HSE06 hybrid DFT gives the (V_N–Mn_Ga) defect complex in alpha-gallium nitride (charge +1, spin 2, about Cs symmetry, nucleus: Ga with 4 N at 1.94 to 1.98 Å, 3.19 Å from the atom with the most spin, mean of 2 alike) a quadrupole coupling eQVzz/h of ⁶⁹Ga of 9.51 MHz, a field-gradient asymmetry η of 0.63, a net spin on the atom (in its Voronoi cell) of 0.009 electrons, a net s spin on the atom (in its PAW sphere) of 0.004 electrons and a net p spin on the atom (in its PAW sphere) of 0.007 electrons.
DD-PBE0 on HSE06 geometries predicts that the (Liᵢ–N_O) defect complex in beta-gallium(III) oxide (charge +1, spin 1/2, on the O site with 3 Ga at a mean 1.87 Å, about C1 symmetry, nucleus: Ga with 3 O at 1.83 to 1.86 Å and 1 N at 1.89 Å, 1.89 Å from the atom with the most spin) has a quadrupole coupling eQVzz/h of ⁶⁹Ga of 18.2 MHz and a net spin on the atom (in its Voronoi cell) of -0.001 electrons.
PBEsol on HSE06 geometries predicts that the (Zn_Ga–Li_Zn) defect complex in IGZO (No. 10) (Ga and Zn ordered in rows, charge -1, spin 1/2, about C1 symmetry, nucleus: Ga with 4 O at 1.83 to 1.88 Å, 2.65 Å from the atom with the most spin) has a quadrupole coupling eQVzz/h of ⁶⁹Ga of 11.4 MHz and a net spin on the atom (in its Voronoi cell) of -0.002 electrons.